Computed values

With rev-vdW-DF2, we obtain for gaseous In2(C10H22N2O2)(Me)4 (C10H22N2O2 has SMILES CC(C)(C)N([O-])CCN([O-])C(C)(C)C) (from the crystal with space group C2/c, 2 formula units per primitive cell, hypothetical packing copied from the Ga analogue) a magnitude of the molecular dipole of 3.61 D, an average indium–oxygen bond length of 2.149 Å, an average indium–carbon bond length of 2.173 Å and an average indium–nitrogen bond length of 2.348 Å.
With B3LYP-D4/C-PCM, we obtain for the second transition state in the aqueous cleavage of the Si-O bond of Si(OH)3-OH by OH⁻ (3 further explicit waters, etchant at 1 mol/L, associative path; at this point: Si-O breaks) a Si–O(leaving group) distance of 2.389 Å and an imaginary frequency magnitude of 170 cm⁻¹.
With B2GP-PLYP-D3(BJ)//ωB97X-D3(BJ), we obtain for gas-phase negative ion formation via e⁻ + ZrI3 → ZrI2⁻ + I (remark: not checked against measurements; includes a large, rough spin-orbit shift; a ground state's spin is unsure) a reaction threshold energy from thermochemistry at 0 K of 2.28 eV.
With r2SCAN+rVV10, we obtain for the reaction Si3H8(g) + H* → SiH3* + Si2H6(g) (exchange with a surface group; the molecule's Si atom gives one of its own H atoms to the leaving group, and takes the surface's) at a surface Si atom on H/Si(001)-(2×1) with ε∥ = −1.5% (lateral cell area of 2.29 nm²) a ΔE_ZPE of the intrinsic activation barrier (adsorbed state → TS) of -0.06 eV, a zero-point vibrational energy (ZPVE) correction to the TS energy, relative to the separated reactants of -0.03 eV, a zero-point vibrational energy (ZPVE) correction to the adsorption energy of the reactant before it reacts of 0.04 eV and a zero-point vibrational energy (ZPVE) correction to the reaction energy between separated reactants and separated products of 0.00 eV.
Calculations on polar orthorhombic (Pca21) Hf0.5Zr0.5O2 with Al on 6.25% of the cation sites and compensating vacancies on 1.56% of the O sites ((001) film at -1% biaxial strain, one quasi-random Hf15Zr15Al2O63 cell, uniform polarization reversal with the polar and spacer layers swapping roles) with HSE06 on r2SCAN+rVV10 geometries (remark: not checked against measurements) yield an energy barrier to polarisation reversal, ΔEb of 37.2 meV per formula unit.
With RPBE, we obtain for lithium niobate (R3c, No. 161) (LiNbO3-type phase, stretched in the [10-11] direction under uniaxial stress conditions) (remark: the structure may change to another form before the highest stress; past the first instability in r2SCAN) a true axial stress σt under 10% tensile strain of 4.87 GPa, a true axial stress σt under 12.5% tensile strain of 5.33 GPa, a true axial stress σt under 15% tensile strain of 5.82 GPa, a true axial stress σt under 16.4% tensile strain of 5.90 GPa, a true axial stress σt under 17.5% tensile strain of 5.88 GPa and a true axial stress σt under 18.1% tensile strain of 5.77 GPa.
With r2SCAN, we obtain for a Zn atom (bonded to 4 O; 3.46 Å from the defect) at interstitial H (charge -1; as a hydroxyl; nearest metals Zn at 2.4 Å, In at 2.5 Å, In at 2.6 Å, In at 2.9 Å and In at 3.1 Å) in amorphous In-Ga-Zn oxide (In:Ga:Zn = 5:1:3) (remark: such values missed their lab check; a learned potential made the glass; it may ionize in a larger cell; metals trap two of the electrons, and in HSE06 such forms are almost never as stable as charge +1; includes a lasting rearrangement of the glass) a QCC C_Q for Zn-67 of -15.6 MHz and an asymmetry parameter η of the electric field gradient tensor of 0.50.
Calculations on the reaction In-O + H2O → In-OH + H-O of one molecule with one In-O bond in amorphous In2O3 (at one 2.15 Å bond picked as typical, with the attacked In bonded to 5 O, and the leaving O to 4 In at angles of 96°, 102° and 110° to the bond) with rev-vdW-DF2 on r2SCAN+rVV10 geometries (remark: the same calculation in r2SCAN+rVV10 missed its lab check on reaction energies; a learned potential made the glass; other bonds change too; the search is unsure in glasses with a metal; the molecule falls apart with no barrier; the attacked bond doesn't fully break; counted from a lower form of the glass) yield a ΔEr with respect to the isolated gas molecule and the empty glass host (exothermic if < 0) of 0.98 eV.
With rev-vdW-DF2//r2SCAN+rVV10, we obtain for the etch step (*N)3Si(OH) + H2O(g) → (*N)2Si(OH)2 + *NH (H2O breaking the Si-N back bond, with a neighbouring group of the surface as the proton's relay) on amorphous Si3N4 with NH2 and NH surface densities of 4.3 and 4.3 nm⁻² (reacting Si: initial d(Si-O) = 1.65 Å, d(Si-N) = 1.74, 1.75, 1.77 Å, 1.75 Å bond broken, 1.16 nm² supercell) (remark: not checked against measurements; its edge-sharing tetrahedra may be unusually reactive; one patch of a glass that a learned potential made; one site of one small amorphous model; the surface is metastable, as it has a lower form) a product energy relative to the separated reactants of -0.56 eV.
Calculations on the intermediate in the aqueous cleavage of the Si-Cl bond of SiCl(OH)2-Cl by acid hydrolysis with H3O⁺ (3 further explicit waters, etchant at 1 mol/L, associative path; at this point: adduct) with B3LYP-D4/C-PCM yield a Si–Cl(leaving group) distance of 2.101 Å.
Calculations on gaseous WCl5(SMe) (name: pentachloro(methanethiolato)tungsten) with ωB97M-V without VV10//ωB97X-D3(BJ) yield a permanent dipole moment (PDM) of 3.24 D.
Calculations on gaseous AlCl3(PMe3) (name: trichloro(trimethylphosphine)aluminium) with ωB97X-D3(BJ) yield a zero-point energy of 3.282 eV.
With optB88-vdW//rev-vdW-DF2, we obtain for Ir(111) with adsorbed BF2 (remark: the same calculation in rev-vdW-DF2 missed its lab check) a ΔEf (vs. HF(g), BH3(g), H2(g)) of -3.85 eV.
With RPBE//rev-vdW-DF2, we obtain for the reaction H2* → 2 H* on Mo(110) precovered with 10.7 O per nm² (1.12 nm² cell) (remark: the layer has a lower arrangement that the search missed) an activation energy (Ea) relative to the adsorbed reactant state of 0.18 eV, an apparent activation barrier, referenced to the gas-phase reactant of 0.19 eV and a ΔETS relative to the clean surface (gas-phase reference for both) of 0.33 eV.
With rev-vdW-DF2//r2SCAN+rVV10, we obtain for the reaction O-Hf(C5H5)(NMe2)2* + H → O-Hf(C5H5)(NMe2)* + HNMe2 (ligand's removal by a hydrogen atom; following O-H* + HfCp(NMe2)3 → O-Hf(C5H5)(NMe2)2* + HNMe2; the grafted Hf is bonded to one O of the surface) on α-cristobalite SiO2(101) surface with a single-silanol density of 4.9 nm⁻² (lateral cell area of 1.63 nm²) (remark: not checked against measurements; the surface has already gained unpaired spins) an adsorption energy of the reactant before it reacts (negative values mean binding) of -0.66 eV.
Calculations on the elementary step cyclo[C(C(C)(CH2))CH(O)CHC(C)CHCH]* -> cyclo[C(C(C)(CH2))CH(O)CC(C)CHCH]* + H* on the Ru(0001) surface with r2SCAN+rVV10//rev-vdW-DF2 (remark: not checked against measurements) yield a reaction energy with each species adsorbed separately of 0.88 eV.